First-principles data

With r2SCAN+rVV10, we obtain for the etch step *La + *OH + HF(g) → *La-F + H2O(g) (HF turning OH into H2O) on hydroxylated hexagonal La2O3(0001), with 10.0 OH per nm² (1.20 nm² cell) (remark: the surface has many forms, and lower ones may exist; the surface is metastable, as it has a lower form) a length of the new La-F bond in the product of 2.44 Å.